DFT results

DFT (PBEsol) gives BaIr8P4 (#87) a bulk modulus of 227 GPa. PET-OMAD-S (machine-learned potential) gives Zn5CdS5Se (#3) a bulk modulus of 71 GPa. PET-MAD-S 1.6 (machine-learned potential) predicts that Ti6Si2CN2 (#5) has a bulk modulus of 157 GPa. MACE-MPA-0 (machine-learned potential) gives BaEu3Ti4O10 (I4/mmm) a bulk modulus of 128 GPa. PET-MAD-S 1.6 (machine-learned potential) predicts that Sr3SiCl2 (#71) has a bulk modulus of 27 GPa. r2SCAN meta-GGA predicts that Hf3N (P6322) has a bulk modulus of 168 GPa. rVV10 gives Ca4H2F2Br3Cl (#42) a bulk modulus of 32 GPa. PET-OMat-S (machine-learned potential) gives GaAlSe3 (#9) a bulk modulus of 27 GPa.